Simulation summary

Within ωB97X-D3(BJ), the gas-phase oxidative addition Ru(CH3)Cp(CO) + H2O → RuH(CH3)Cp(OH)(CO) (remark: the path may end in a higher isomer of the product) is found to have a Hirshfeld charge on the Ru in the product of 0.43 e.

Within ωB97X-D3(BJ), the gas-phase oxidative addition Ru(CH3)Cp(CO) + Cl2 → Ru(CH3)CpCl2(CO) is found to have a Hirshfeld charge on the Ru in the product of 0.43 e.